Simulation summary

a bilayer of GaSe-type Ga2SSe (Se-Ga-Ga-S from the bottom) on HfS2 midway between AbC AbbA and AbC BccB stacking, sites lettered from the bottom, anions in capitals, strained to a common lattice | HSE06-D3(BJ) on r2SCAN+rVV10 geometries (remark: not checked against measurements; sensitive to the layer spacing, which this method didn't relax) | energy relative to AbC AbbA stacking: 26.54 meV per unit cell